When CH3NC(CH3)NCH2* → CH3NC(CH3)NCH* + H* on Rh(111) is calculated with rev-vdW-DF2 (remark: this method missed its lab check), the activation barrier relative to the adsorbed reactant is 0.63 eV and the apparent activation energy relative to the gas-phase reactant is -2.42 eV.
We ran r2SCAN + transition-state theory with r2SCAN vibrations on a native La interstitial in lanthanum disilicide (LaSi2) (No. 141) (remark: this method missed its lab check on diffusion in compounds; its lowest form is La on Si's site plus Si interstitial; a lower path may exist) and found that its log₁₀(D_d / cm² s⁻¹) of the defect itself at 300 °C, perpendicular to the c axis is -10.7.